First-principles data

Within DFT-HSE06, Zn on Hf's site near the interface of amorphous HfO2 on amorphous In3GaZn2O8 (0.1 Å into the amorphous In3GaZn2O8 from interface 1, at a site bonded to 6 O) (remark: one site in one model; shallow levels aren't counted) is found to have a stable charge state at the VBM of amorphous In₃GaZn₂O₈ of 0.00 e and a q(E_F = E_CBM), a-In₃GaZn₂O₈ of -2 e. Within DFT-r2SCAN, interstitial O near the interface of amorphous Al2O3 on amorphous In3GaZn2O8 (1.5 Å into the amorphous Al2O3 from interface 2, bonded to 2 O at charge +2, bonded to 2 Al + 1 Ga at charge -2) (remark: one site in one model; shallow levels aren't counted; the defect moves or rebonds away from this site; its depth differs with its charge) is found to have a stable charge state at the VBM of amorphous In₃GaZn₂O₈ of 1 e and a q(E_F = E_CBM), a-In₃GaZn₂O₈ of -2 e.